Simulation summary

1. FE Hf0.5Zr0.5O2(001) (Pca2_1) between Co-terminated CoSi2(001) plates with no voltage across them, 8 cation planes thick, ordered alloy, fluorite-type CoSi2 strained to fit the film, abrupt single-domain model, polarization counted from cubic fluorite: RPBE on r²SCAN+rVV10 geometries (remark: the same calculation in r2SCAN+rVV10 missed its lab check; the electrode is strained by up to 5.1%; includes any change in the interface's bonding) electron barrier with polarization pointing away from the electrode minus that with it pointing toward the electrode -1.50 eV